Relaxed structures from a DFT study of Sb substituting for Si at the coincidence interface of Pnma NiSi(010) with Ta-terminated WC-type TaN(0001)

They can include metastable forms and reference structures, such as a clean host or a free molecule. Learned potentials proposed many of the starting structures, and made any amorphous part.

A slab (N57Ni72SbSi71Ta76), relaxed in r2SCAN with the first 58 atoms held:
277
Lattice="5.1101 5.5699 0 -15.3303 11.1397 0 0 0 34.4" pbc="T T F"
N -0.074 0.085 13.691
N -1.903 2.437 13.698
N 1.021 2.714 13.693
N -3.801 4.75 13.738
N -0.84 5.051 13.725
N 2.139 5.364 13.677
N 0.242 7.666 13.691
N -10.554 9.184 13.733
N -7.588 9.476 13.725
N -4.634 9.766 13.745
N -12.416 11.509 13.699
N -9.488 11.824 13.68
N -6.497 12.125 13.7
N -11.359 14.149 13.678
N -8.415 14.457 13.674
N -8.675 6.841 13.757
N -5.695 7.109 13.754
N -2.747 7.384 13.77
N -1.7 10.045 13.775
Ta 0.819 4.392 15.137
Ta 1.862 7.042 15.098
Ta -7.904 11.197 15.1
Ta -12.706 13.131 15.128
Ta -9.766 13.466 15.105
Ta -6.839 13.784 15.136
Ta -0.34 1.745 15.156
Ta -2.147 4.115 15.248
Ta 3.726 4.629 15.182
Ta -7.13 6.185 15.24
Ta -4.139 6.348 15.224
Ta -1.116 6.737 15.195
Ta -8.928 8.512 15.241
Ta -5.986 8.781 15.188
Ta -3.072 9.076 15.245
Ta -0.087 9.301 15.15
Ta -13.846 10.562 15.159
Ta -10.824 10.837 15.226
Ta -4.951 11.445 15.183
Si 2.403 5.701 17.246
Ni -6.505 12.171 17.19
Ni 1.123 1.718 17.268
Si -0.159 3.743 17.339
Ni 0.737 7.537 17.307
Si -10.601 8.76 17.346
Si -7.922 10.109 17.319
Si -12.514 11.301 17.301
Si -9.82 14.911 17.269
Ni -1.857 2.303 17.388
Si -2.525 5.937 17.367
Si -5.017 9.732 17.426
Si -2.6 10.581 17.409
Ni -8.991 12.522 17.361
Ni -11.563 13.456 17.361
Si -5.064 4.278 17.529
Ni -9.11 6.964 17.486
Ni -4.237 7.472 17.526
Ni -6.747 7.99 17.485
Ni -1.676 8.162 17.463
Ta -0.317 1.745 6.504
Ta -5.16 3.797 6.535
Ta -2.203 4.093 6.522
Ta 0.757 4.385 6.508
Ta 3.72 4.674 6.5
Ta -7.036 6.135 6.544
Ta -4.082 6.434 6.542
Ta -1.127 6.73 6.529
Ta 1.832 7.024 6.513
Ta -8.913 8.476 6.529
Ta -5.958 8.771 6.54
Ta -3.004 9.069 6.544
Ta -13.758 10.533 6.501
Ta -10.796 10.822 6.509
Ta -7.837 11.113 6.519
Ta -4.88 11.408 6.535
Ta -12.685 13.173 6.5
Ta -9.722 13.462 6.502
Ta -6.761 13.753 6.514
N -0.048 0.083 7.969
N -1.935 2.432 7.981
N 1.026 2.723 7.971
N -3.819 4.775 8.005
N -0.861 5.069 7.99
N 2.1 5.362 7.974
N -8.652 6.82 8.007
N -5.698 7.114 8.014
N -2.743 7.412 8.011
N 0.214 7.707 7.996
N -10.532 9.165 7.986
N -7.575 9.456 7.999
N -4.619 9.752 8.011
N -1.666 10.049 8.014
N -12.418 11.513 7.971
N -9.458 11.803 7.977
N -6.498 12.096 7.99
N -11.344 14.153 7.967
N -8.382 14.444 7.972
Ta -0.329 1.746 9.38
Ta -5.173 3.797 9.415
Ta -2.214 4.091 9.402
Ta 0.746 4.385 9.385
Ta 3.705 4.677 9.376
Ta -7.054 6.139 9.427
Ta -4.097 6.434 9.424
Ta -1.139 6.729 9.409
Ta 1.821 7.023 9.388
Ta -8.934 8.484 9.41
Ta -5.976 8.777 9.42
Ta -3.021 9.071 9.427
Ta -13.776 10.539 9.378
Ta -10.817 10.83 9.387
Ta -7.858 11.123 9.395
Ta -4.899 11.416 9.414
Ta -12.701 13.177 9.376
Ta -9.742 13.469 9.376
Ta -6.782 13.762 9.39
N -0.055 0.083 10.825
N -1.933 2.433 10.835
N 1.022 2.723 10.825
N 2.099 5.359 10.825
N -10.544 9.173 10.845
N -12.426 11.514 10.828
N -9.472 11.806 10.831
N -6.507 12.104 10.843
N -11.352 14.155 10.82
N -8.392 14.45 10.824
N -3.821 4.771 10.867
N -0.863 5.066 10.851
N -8.66 6.827 10.871
N -5.705 7.114 10.878
N -2.748 7.409 10.877
N 0.211 7.704 10.851
N -7.586 9.46 10.856
N -4.627 9.754 10.873
N -1.673 10.047 10.881
Ta -0.326 1.746 12.269
Ta -5.168 3.787 12.303
Ta -2.205 4.087 12.304
Ta 0.755 4.381 12.273
Ta 3.706 4.676 12.267
Ta -7.055 6.138 12.331
Ta -4.093 6.426 12.326
Ta -1.135 6.72 12.303
Ta 1.833 7.02 12.264
Ta -8.935 8.492 12.311
Ta -5.978 8.777 12.313
Ta -3.019 9.065 12.332
Ta -13.778 10.54 12.27
Ta -10.822 10.831 12.289
Ta -7.861 11.127 12.272
Ta -4.901 11.421 12.305
Ta -12.703 13.176 12.261
Ta -9.748 13.473 12.254
Ta -6.784 13.772 12.279
Si -0.546 1.052 18.805
Ni 3.73 4.471 18.809
Si 2.023 2.971 18.878
Ni -14.126 10.652 18.912
Si -7.93 13.861 18.864
Si -3.3 3.028 19.012
Ni -1.587 4.531 19.009
Ni 0.966 5.107 18.954
Si -0.668 6.73 18.991
Ni -11.554 10.014 19.032
Si -10.639 12.149 18.977
Ni -4.057 5.28 19.212
Si -5.768 6.775 19.162
Si -8.235 8.356 19.187
Si -3.163 8.533 19.22
Ni -6.536 10.008 19.183
Si -5.619 12.195 19.244
Ni -1.457 10.083 19.286
Ni -9.004 10.612 19.255
Ni -3.975 10.693 19.323
Ni 1.031 1.65 20.541
Ni -1.58 2.322 20.522
Si 2.675 5.699 20.508
Ni -11.698 13.503 20.544
Si 0.106 3.82 20.597
Si -12.578 11.311 20.614
Si -10 14.999 20.555
Ni 0.978 7.245 20.677
Ni -9.129 12.821 20.679
Si -4.97 3.885 20.844
Si -2.413 5.779 20.775
Ni -1.549 7.943 20.819
Si -10.058 9.388 20.784
Si -7.46 11.277 20.844
Ni -6.627 13.476 20.825
Si -7.486 5.751 20.938
Ni -9.186 7.224 20.932
Ni -4.114 7.266 20.897
Ni -6.648 7.924 20.944
Si -4.986 9.444 20.918
Si -0.586 1.061 22.189
Si 1.986 2.918 22.2
Ni 3.667 4.447 22.186
Si -3.122 2.925 22.319
Ni -1.44 4.438 22.325
Ni 1.103 5.106 22.254
Ni -14.213 10.721 22.263
Si -10.788 12.26 22.289
Si -0.568 6.631 22.404
Ni -11.675 10.057 22.358
Ni -9.119 10.734 22.408
Si -8.263 14.118 22.365
Ni -3.992 5.129 22.492
Si -3.117 8.519 22.54
Si -5.69 12.203 22.523
Si -5.68 6.646 22.594
Si -8.231 8.541 22.563
Ni -6.547 10.033 22.588
Ni -1.431 10.026 22.574
Ni -3.994 10.694 22.594
Ni 1.023 1.666 23.906
Ni -1.506 2.31 23.883
Si 0.177 3.82 23.935
Si 2.699 5.64 23.906
Ni -11.797 13.529 23.898
Si -10.105 15.054 23.938
Ni 1.066 7.193 23.995
Si -12.592 11.339 24
Si -2.355 5.708 24.083
Ni -1.466 7.897 24.145
Si -10.14 9.493 24.07
Si -7.57 11.361 24.149
Ni -9.226 12.899 24.062
Ni -6.674 13.55 24.077
Si -4.895 3.844 24.19
Ni -4.037 7.223 24.201
Ni -9.211 7.252 24.17
Si -7.506 5.704 24.297
Ni -6.638 7.896 24.281
Si -4.962 9.424 24.281
Si -0.644 0.996 25.476
Si -2.936 2.832 25.607
Ni -1.332 4.438 25.614
Ni 3.616 4.398 25.567
Ni 1.148 4.997 25.592
Ni -14.211 10.727 25.566
Ni -9.207 10.791 25.663
Si -10.807 12.45 25.657
Si -8.258 14.202 25.717
Si 1.947 2.758 25.778
Si -0.419 6.579 25.766
Si -3.032 8.557 25.794
Si -8.375 8.674 25.764
Ni -6.635 10.096 25.804
Ni -11.71 10.22 25.807
Si -5.763 12.268 25.769
Ni -3.887 5.033 25.893
Si -5.599 6.552 25.903
Ni -1.304 9.991 25.944
Ni -4.05 10.749 25.907
Ni 1.405 7.018 27.219
Ni -6.757 7.966 27.153
Ni 0.7 1.379 27.273
Ni -3.976 7.248 27.299
Ni -9.33 7.425 27.321
Ni -1.383 7.794 27.339
Ni -6.834 13.584 27.306
Si 0.037 3.614 27.385
Si -2.245 5.768 27.441
Si -12.569 11.677 27.413
Ni -11.604 13.84 27.368
Si -4.714 3.526 27.486
Si -7.578 5.984 27.516
Si -10.176 9.487 27.5
Si -8.003 11.558 27.463
Si -10.4 15.891 27.488
Si 2.298 4.781 27.605
Si -5.082 9.27 27.584
Ni -2.403 3.574 27.715
Si -1.517 1.442 27.823
Ni -5.865 11.291 27.841
Ni -10.292 11.691 27.757
Ni -2.945 9.498 27.888
Sb -9.164 13.811 28.718

A slab (N57Ni72SbSi71Ta76), relaxed in r2SCAN with the first 58 atoms held:
277
Lattice="5.1101 5.5699 0 -15.3303 11.1397 0 0 0 34.4" pbc="T T F"
N -0.074 0.085 13.691
N -1.903 2.437 13.698
N 1.021 2.714 13.693
N -3.801 4.75 13.738
N -0.84 5.051 13.725
N 2.139 5.364 13.677
N 0.242 7.666 13.691
N -10.554 9.184 13.733
N -7.588 9.476 13.725
N -4.634 9.766 13.745
N -12.416 11.509 13.699
N -9.488 11.824 13.68
N -6.497 12.125 13.7
N -11.359 14.149 13.678
N -8.415 14.457 13.674
N -8.675 6.841 13.757
N -5.695 7.109 13.754
N -2.747 7.384 13.77
N -1.7 10.045 13.775
Ta 0.819 4.392 15.137
Ta 1.862 7.042 15.098
Ta -7.904 11.197 15.1
Ta -12.706 13.131 15.128
Ta -9.766 13.466 15.105
Ta -6.839 13.784 15.136
Ta -0.34 1.745 15.156
Ta -2.147 4.115 15.248
Ta 3.726 4.629 15.182
Ta -7.13 6.185 15.24
Ta -4.139 6.348 15.224
Ta -1.116 6.737 15.195
Ta -8.928 8.512 15.241
Ta -5.986 8.781 15.188
Ta -3.072 9.076 15.245
Ta -0.087 9.301 15.15
Ta -13.846 10.562 15.159
Ta -10.824 10.837 15.226
Ta -4.951 11.445 15.183
Si 2.403 5.701 17.246
Ni -6.505 12.171 17.19
Ni 1.123 1.718 17.268
Si -0.159 3.743 17.339
Ni 0.737 7.537 17.307
Si -10.601 8.76 17.346
Si -7.922 10.109 17.319
Si -12.514 11.301 17.301
Si -9.82 14.911 17.269
Ni -1.857 2.303 17.388
Si -2.525 5.937 17.367
Si -5.017 9.732 17.426
Si -2.6 10.581 17.409
Ni -8.991 12.522 17.361
Ni -11.563 13.456 17.361
Si -5.064 4.278 17.529
Ni -9.11 6.964 17.486
Ni -4.237 7.472 17.526
Ni -6.747 7.99 17.485
Ni -1.676 8.162 17.463
Ta -0.316 1.745 6.504
Ta -5.16 3.797 6.535
Ta -2.203 4.093 6.522
Ta 0.757 4.385 6.508
Ta 3.72 4.674 6.5
Ta -7.036 6.135 6.544
Ta -4.082 6.433 6.542
Ta -1.127 6.73 6.529
Ta 1.832 7.024 6.513
Ta -8.913 8.476 6.529
Ta -5.958 8.771 6.54
Ta -3.004 9.069 6.544
Ta -13.758 10.533 6.501
Ta -10.796 10.822 6.509
Ta -7.837 11.113 6.519
Ta -4.88 11.408 6.534
Ta -12.684 13.173 6.5
Ta -9.722 13.462 6.502
Ta -6.761 13.753 6.514
N -0.048 0.083 7.968
N -1.935 2.432 7.981
N 1.026 2.723 7.971
N -3.819 4.775 8.005
N -0.861 5.069 7.99
N 2.1 5.362 7.974
N -8.652 6.82 8.007
N -5.698 7.114 8.014
N -2.743 7.412 8.011
N 0.214 7.707 7.996
N -10.532 9.165 7.986
N -7.575 9.456 7.998
N -4.619 9.752 8.011
N -1.666 10.049 8.014
N -12.418 11.513 7.97
N -9.458 11.803 7.977
N -6.498 12.096 7.99
N -11.344 14.153 7.967
N -8.382 14.444 7.972
Ta -0.329 1.746 9.38
Ta -5.173 3.797 9.415
Ta -2.214 4.091 9.402
Ta 0.746 4.385 9.384
Ta 3.705 4.677 9.376
Ta -7.054 6.139 9.427
Ta -4.097 6.434 9.424
Ta -1.139 6.729 9.409
Ta 1.821 7.023 9.388
Ta -8.934 8.484 9.41
Ta -5.976 8.777 9.42
Ta -3.021 9.071 9.427
Ta -13.776 10.539 9.378
Ta -10.817 10.83 9.387
Ta -7.858 11.123 9.395
Ta -4.899 11.416 9.414
Ta -12.701 13.177 9.376
Ta -9.741 13.469 9.376
Ta -6.782 13.762 9.39
N -0.055 0.083 10.824
N -1.933 2.433 10.835
N 1.022 2.723 10.825
N 2.099 5.359 10.825
N -10.543 9.173 10.845
N -12.426 11.514 10.828
N -9.472 11.806 10.831
N -6.507 12.104 10.843
N -11.352 14.155 10.82
N -8.392 14.45 10.824
N -3.821 4.771 10.867
N -0.863 5.066 10.85
N -8.66 6.827 10.871
N -5.705 7.114 10.878
N -2.748 7.409 10.876
N 0.211 7.704 10.851
N -7.586 9.46 10.856
N -4.627 9.754 10.873
N -1.673 10.047 10.881
Ta -0.326 1.747 12.269
Ta -5.168 3.787 12.303
Ta -2.205 4.087 12.304
Ta 0.755 4.381 12.273
Ta 3.706 4.676 12.266
Ta -7.055 6.138 12.331
Ta -4.093 6.426 12.326
Ta -1.135 6.72 12.303
Ta 1.833 7.02 12.264
Ta -8.935 8.492 12.311
Ta -5.978 8.777 12.313
Ta -3.019 9.065 12.332
Ta -13.778 10.54 12.269
Ta -10.822 10.831 12.289
Ta -7.861 11.127 12.272
Ta -4.901 11.421 12.305
Ta -12.703 13.177 12.261
Ta -9.748 13.473 12.253
Ta -6.784 13.772 12.279
Si -0.546 1.054 18.805
Ni 3.73 4.473 18.805
Si 2.019 2.975 18.875
Ni -14.126 10.656 18.911
Si -7.919 13.853 18.859
Si -3.3 3.025 19.015
Ni -1.589 4.531 19.005
Ni 0.964 5.111 18.954
Si -0.67 6.733 18.993
Ni -11.55 10.012 19.029
Si -10.63 12.141 18.969
Ni -4.058 5.276 19.217
Si -5.77 6.773 19.164
Si -8.231 8.347 19.192
Si -3.161 8.527 19.224
Ni -6.532 10.001 19.184
Si -5.615 12.187 19.241
Ni -1.457 10.08 19.287
Ni -8.998 10.607 19.262
Ni -3.973 10.687 19.326
Ni 1.033 1.653 20.546
Ni -1.579 2.324 20.523
Si 2.676 5.703 20.506
Ni -11.695 13.503 20.52
Si -9.998 14.993 20.541
Si 0.103 3.825 20.595
Si -12.571 11.315 20.606
Ni 0.979 7.245 20.685
Ni -9.123 12.815 20.679
Si -4.972 3.883 20.849
Si -2.41 5.775 20.779
Ni -1.549 7.939 20.825
Si -10.058 9.376 20.779
Si -7.452 11.268 20.847
Ni -6.623 13.468 20.817
Si -7.486 5.741 20.945
Ni -9.188 7.213 20.939
Ni -4.113 7.262 20.901
Si -4.987 9.439 20.924
Ni -6.649 7.917 20.952
Si -0.592 1.064 22.191
Si 2.009 2.928 22.182
Ni 3.674 4.451 22.179
Ni 1.107 5.109 22.25
Ni -14.211 10.722 22.237
Si -3.115 2.923 22.325
Ni -1.436 4.435 22.334
Si -10.791 12.264 22.275
Si -8.254 14.13 22.344
Si -0.571 6.63 22.412
Ni -11.67 10.057 22.355
Ni -9.122 10.719 22.393
Ni -3.989 5.126 22.492
Si -5.701 12.201 22.534
Si -5.679 6.636 22.599
Si -8.234 8.53 22.571
Si -3.113 8.509 22.551
Ni -6.549 10.025 22.597
Ni -1.43 10.019 22.584
Ni -3.999 10.686 22.604
Ni 1.04 1.664 23.849
Ni -1.499 2.302 23.912
Si 0.192 3.813 23.923
Si 2.709 5.636 23.912
Ni -11.784 13.537 23.919
Si -10.107 15.07 23.925
Ni 1.07 7.188 23.985
Si -12.583 11.34 23.982
Ni -9.233 12.886 23.984
Si -2.352 5.702 24.094
Si -10.139 9.48 24.066
Si -7.583 11.353 24.148
Ni -6.692 13.545 24.106
Si -4.886 3.837 24.195
Ni -9.224 7.24 24.18
Ni -4.037 7.21 24.21
Ni -1.462 7.889 24.163
Si -7.514 5.689 24.308
Ni -6.639 7.881 24.286
Si -4.97 9.413 24.287
Si -0.606 1.016 25.486
Ni -14.193 10.769 25.523
Si -2.943 2.827 25.613
Ni -1.316 4.424 25.603
Ni 3.615 4.433 25.609
Ni 1.166 4.981 25.576
Si -10.754 12.447 25.648
Ni -9.199 10.764 25.67
Si -8.315 14.216 25.67
Si 1.912 2.737 25.756
Si -0.388 6.572 25.787
Si -3.045 8.555 25.796
Si -8.374 8.655 25.766
Ni -6.647 10.088 25.815
Ni -11.709 10.197 25.792
Si -5.792 12.255 25.789
Ni -3.882 5.011 25.913
Si -5.6 6.524 25.901
Ni -1.304 9.97 25.948
Ni -4.071 10.738 25.914
Ni -6.758 7.941 27.148
Ni 1.483 6.973 27.205
Ni 0.645 1.338 27.299
Ni -3.986 7.234 27.296
Ni -9.33 7.389 27.305
Ni -1.404 7.792 27.327
Si -12.605 11.654 27.341
Ni -6.875 13.565 27.309
Ni -11.632 13.797 27.317
Si 0.01 3.566 27.377
Si -2.236 5.765 27.429
Si -4.694 3.455 27.498
Si -7.572 5.957 27.51
Si -10.187 9.445 27.479
Si -10.317 15.828 27.49
Si 2.235 4.732 27.624
Si -5.095 9.257 27.58
Si -8.019 11.492 27.573
Ni -2.404 3.592 27.692
Ni -10.316 11.663 27.747
Ni -2.964 9.482 27.901
Ni -5.871 11.279 27.869
Si -9.247 13.688 27.879
Sb -1.531 1.424 28.826

A slab (N57Ni72SbSi71Ta76), relaxed in r2SCAN with the first 58 atoms held:
277
Lattice="5.1101 5.5699 0 -15.3303 11.1397 0 0 0 34.4" pbc="T T F"
N -0.074 0.085 13.691
N -1.903 2.437 13.698
N 1.021 2.714 13.693
N -3.801 4.75 13.738
N -0.84 5.051 13.725
N 2.139 5.364 13.677
N 0.242 7.666 13.691
N -10.554 9.184 13.733
N -7.588 9.476 13.725
N -4.634 9.766 13.745
N -12.416 11.509 13.699
N -9.488 11.824 13.68
N -6.497 12.125 13.7
N -11.359 14.149 13.678
N -8.415 14.457 13.674
N -8.675 6.841 13.757
N -5.695 7.109 13.754
N -2.747 7.384 13.77
N -1.7 10.045 13.775
Ta 0.819 4.392 15.137
Ta 1.862 7.042 15.098
Ta -7.904 11.197 15.1
Ta -12.706 13.131 15.128
Ta -9.766 13.466 15.105
Ta -6.839 13.784 15.136
Ta -0.34 1.745 15.156
Ta -2.147 4.115 15.248
Ta 3.726 4.629 15.182
Ta -7.13 6.185 15.24
Ta -4.139 6.348 15.224
Ta -1.116 6.737 15.195
Ta -8.928 8.512 15.241
Ta -5.986 8.781 15.188
Ta -3.072 9.076 15.245
Ta -0.087 9.301 15.15
Ta -13.846 10.562 15.159
Ta -10.824 10.837 15.226
Ta -4.951 11.445 15.183
Si 2.403 5.701 17.246
Ni -6.505 12.171 17.19
Ni 1.123 1.718 17.268
Si -0.159 3.743 17.339
Ni 0.737 7.537 17.307
Si -10.601 8.76 17.346
Si -7.922 10.109 17.319
Si -12.514 11.301 17.301
Si -9.82 14.911 17.269
Ni -1.857 2.303 17.388
Si -2.525 5.937 17.367
Si -5.017 9.732 17.426
Si -2.6 10.581 17.409
Ni -8.991 12.522 17.361
Ni -11.563 13.456 17.361
Si -5.064 4.278 17.529
Ni -9.11 6.964 17.486
Ni -4.237 7.472 17.526
Ni -6.747 7.99 17.485
Ni -1.676 8.162 17.463
Ta -0.317 1.745 6.503
Ta -5.16 3.798 6.534
Ta -2.203 4.093 6.521
Ta 0.757 4.385 6.507
Ta 3.72 4.674 6.499
Ta -7.037 6.136 6.543
Ta -4.083 6.434 6.541
Ta -1.127 6.73 6.528
Ta 1.832 7.024 6.512
Ta -8.914 8.476 6.529
Ta -5.958 8.771 6.539
Ta -3.004 9.069 6.543
Ta -13.758 10.533 6.5
Ta -10.797 10.822 6.508
Ta -7.837 11.114 6.519
Ta -4.88 11.408 6.534
Ta -12.685 13.173 6.499
Ta -9.722 13.462 6.502
Ta -6.761 13.753 6.513
N -0.049 0.083 7.968
N -1.935 2.432 7.98
N 1.026 2.723 7.971
N -3.819 4.775 8.004
N -0.861 5.07 7.989
N 2.1 5.362 7.973
N -8.652 6.82 8.006
N -5.698 7.114 8.014
N -2.743 7.412 8.01
N 0.214 7.707 7.995
N -10.532 9.165 7.985
N -7.576 9.456 7.998
N -4.62 9.752 8.01
N -1.666 10.049 8.014
N -12.418 11.513 7.97
N -9.458 11.803 7.976
N -6.498 12.096 7.99
N -11.344 14.153 7.966
N -8.382 14.444 7.971
Ta -0.33 1.746 9.379
Ta -5.173 3.797 9.414
Ta -2.214 4.092 9.401
Ta 0.745 4.385 9.384
Ta 3.705 4.677 9.375
Ta -7.054 6.139 9.427
Ta -4.097 6.434 9.424
Ta -1.14 6.729 9.408
Ta 1.821 7.024 9.387
Ta -8.934 8.484 9.409
Ta -5.977 8.777 9.42
Ta -3.021 9.071 9.427
Ta -13.776 10.539 9.377
Ta -10.817 10.83 9.387
Ta -7.858 11.123 9.394
Ta -4.9 11.416 9.413
Ta -12.701 13.177 9.375
Ta -9.742 13.469 9.376
Ta -6.782 13.762 9.39
N -0.055 0.083 10.824
N -1.933 2.433 10.835
N 1.021 2.723 10.824
N -0.864 5.066 10.85
N 2.099 5.359 10.824
N -10.544 9.173 10.845
N -12.426 11.514 10.828
N -9.472 11.806 10.83
N -6.507 12.104 10.843
N -11.352 14.155 10.82
N -8.393 14.45 10.824
N -3.821 4.771 10.866
N -8.66 6.827 10.87
N -5.705 7.114 10.877
N -2.748 7.409 10.876
N 0.211 7.704 10.85
N -7.587 9.46 10.855
N -4.627 9.754 10.872
N -1.673 10.048 10.881
Ta -0.326 1.746 12.268
Ta -5.168 3.787 12.303
Ta -2.205 4.087 12.304
Ta 0.754 4.381 12.273
Ta 3.706 4.676 12.266
Ta -7.055 6.138 12.33
Ta -4.093 6.426 12.325
Ta -1.135 6.72 12.303
Ta 1.832 7.02 12.264
Ta -8.935 8.492 12.311
Ta -5.978 8.777 12.313
Ta -3.019 9.066 12.332
Ta -13.778 10.54 12.269
Ta -10.822 10.831 12.288
Ta -7.862 11.127 12.272
Ta -4.901 11.421 12.305
Ta -12.703 13.177 12.261
Ta -9.748 13.473 12.253
Ta -6.785 13.772 12.278
Si -0.546 1.057 18.814
Ni 3.728 4.474 18.802
Si 2.021 2.971 18.88
Ni -14.128 10.658 18.914
Si -7.914 13.857 18.853
Si -3.295 3.026 19.014
Ni -1.586 4.532 19.009
Ni 0.968 5.108 18.956
Si -0.668 6.73 18.992
Ni -11.551 10.018 19.029
Si -10.637 12.15 18.976
Ni -4.056 5.278 19.213
Si -5.768 6.774 19.163
Si -8.235 8.353 19.189
Si -3.161 8.531 19.221
Ni -6.534 10.004 19.183
Si -5.617 12.192 19.24
Ni -1.456 10.083 19.287
Ni -9 10.614 19.257
Ni -3.974 10.69 19.325
Ni -1.575 2.326 20.535
Si 2.679 5.698 20.513
Ni -11.697 13.508 20.538
Ni 1.034 1.656 20.557
Si 0.108 3.829 20.604
Si -12.574 11.318 20.611
Si -10.006 15.005 20.553
Ni 0.981 7.245 20.676
Ni -9.122 12.825 20.672
Si -4.967 3.88 20.844
Si -2.408 5.773 20.782
Ni -1.548 7.941 20.822
Si -10.057 9.386 20.778
Si -7.455 11.278 20.843
Ni -6.624 13.477 20.815
Si -7.49 5.749 20.938
Ni -9.191 7.222 20.936
Ni -4.112 7.263 20.895
Ni -6.65 7.922 20.945
Si -4.989 9.442 20.92
Si -0.592 1.059 22.195
Si 1.997 2.931 22.208
Ni 3.667 4.454 22.203
Si -3.121 2.924 22.325
Ni -1.43 4.443 22.343
Ni 1.111 5.111 22.26
Ni -14.21 10.728 22.254
Si -10.78 12.27 22.278
Si -8.252 14.132 22.349
Si -0.559 6.633 22.405
Ni -11.666 10.061 22.354
Ni -9.118 10.729 22.397
Ni -3.991 5.125 22.492
Si -3.118 8.518 22.54
Si -5.706 12.214 22.533
Si -5.681 6.64 22.588
Si -8.234 8.54 22.563
Ni -6.551 10.037 22.592
Ni -1.433 10.022 22.571
Ni -4.004 10.696 22.594
Ni 1.034 1.677 23.888
Ni -1.499 2.318 23.872
Ni -11.78 13.534 23.92
Si -10.12 15.072 23.929
Si 0.211 3.831 23.973
Si 2.672 5.598 23.96
Ni 1.067 7.181 24.007
Si -12.564 11.352 23.977
Ni -9.226 12.905 24.007
Si -2.359 5.717 24.078
Si -10.142 9.489 24.069
Ni -6.69 13.555 24.117
Si -4.898 3.839 24.188
Ni -9.22 7.248 24.172
Ni -4.043 7.219 24.197
Ni -1.466 7.892 24.15
Si -7.579 11.364 24.151
Si -7.514 5.702 24.287
Ni -6.64 7.893 24.273
Si -4.967 9.422 24.276
Si -0.67 1.008 25.469
Ni -14.192 10.798 25.48
Si -2.945 2.825 25.592
Ni -1.345 4.428 25.589
Ni 3.634 4.409 25.641
Ni 1.162 4.911 25.725
Ni -9.191 10.765 25.666
Si -10.746 12.443 25.651
Si -8.313 14.247 25.701
Si 1.952 2.71 25.806
Si -0.406 6.544 25.767
Si -3.043 8.553 25.788
Si -8.366 8.655 25.76
Ni -6.64 10.092 25.811
Ni -11.705 10.226 25.816
Si -5.771 12.252 25.781
Ni -3.898 5.035 25.885
Si -5.606 6.548 25.892
Ni -1.319 9.99 25.93
Ni -4.053 10.738 25.905
Ni 1.372 7.054 27.226
Ni -6.753 7.955 27.158
Ni 0.626 1.302 27.297
Ni -3.987 7.246 27.295
Ni -9.319 7.392 27.305
Ni -1.392 7.787 27.312
Ni -6.85 13.554 27.3
Ni -11.503 13.806 27.341
Si -0.109 3.545 27.358
Si -2.255 5.779 27.428
Si -12.585 11.728 27.381
Si -10.111 15.739 27.416
Si -4.758 3.542 27.48
Si -7.565 5.969 27.516
Si -10.175 9.44 27.478
Si -5.076 9.261 27.583
Si -7.989 11.457 27.557
Ni -2.483 3.613 27.685
Si -1.55 1.547 27.845
Ni -10.287 11.646 27.758
Ni -2.942 9.489 27.893
Ni -5.845 11.277 27.866
Si -9.153 13.632 27.971
Sb 2.176 4.672 28.223
